DFT results

crystal; system; theory; remark; 298 K reaction enthalpy [eV]
reaction between 1 mol of MoCl4 gas and 4/3 mol of (CH3)3CNH2 gas giving 1 mol of solid Mo, 4/3 mol of CH3C(CH2)CH3 gas, 2/3 mol of N2 gas and 4 mol of HCl gas; -; ωB97M(2) with measured sublimation enthalpies; the same calculation in ωB97M-V missed its lab check; 1.20
the reaction Ru(cymene)(chd)(g) + 16 (CH3)2NNH2(g) → Ru(s) + 16 CH3NCH2(g) + 16 HCN(g) + 27 H2(g); chd: 1,3-cyclohexadiene, cymene: p-cymene; ωB97M(2) with measured sublimation enthalpies; the same calculation in ωB97M-V missed its lab check; 22.38
net deposition reaction Ni(PF3)4 (g) + 2 SiH2I2 (g) -> NiSi2 (s) + 4 PF3 (g) + 4 HI (g); -; ωB97M(2) with measured sublimation enthalpies and rev-vdW-DF2's formation energy of the solid; the same calculation in ωB97M-V missed its lab check; 4.93
reaction RhH(CO)4(g) + 4 O3(g) → Rh(s) + 4 CO2(g) + 1/2 H2(g) + 4 O2(g); -; ωB97M(2) with measured sublimation enthalpies; the same calculation in ωB97M-V missed its lab check; -17.67
heterogeneous reaction Ir(CH2CHCH2)3(gas) + 9 O2(gas) → Ir(solid) + 9 CO2(gas) + 15/2 H2(gas); -; ωB97M-V with measured sublimation enthalpies; this method missed its lab check; -38.21
the reaction MoCl5(g) + 13/4 SiH3CH3(g) → MoSi2(s) + 5/4 SiCl4(g) + 13/4 H2(g) + 13/4 CH4(g); -; ωB97M(2) with measured sublimation enthalpies and rev-vdW-DF2's formation energy of the solid; the same calculation in ωB97M-V missed its lab check; -7.00
reaction Ni(acac)2(g) + 5 AlH(CH3)2(g) → NiAl3(s) + 2 AlH2(acac)(g) + 2/7 CH2CCHCCH(g) + 29/14 H2(g) + 60/7 CH3(g); acac: acetylacetonate; CCSD(T) with measured sublimation enthalpies and rev-vdW-DF2's formation energy of the solid; -; 9.56
the reaction Ta(N(CH3)2)5(g) + 3/2 [AlI3]2(g) + 2 H2(g) → Al3Ta(s) + 5 CH3NCH2(g) + 9 HI(g); -; ωB97M(2) with measured sublimation enthalpies and rev-vdW-DF2's formation energy of the solid; the same calculation in ωB97M-V missed its lab check; 15.69